First-principles data

Compound  Symmetry  Functional  V/N [Å^3/atom]
MoIrNiZn  I-4m2  SevenNet-l3i5 (machine-learned potential)  13.6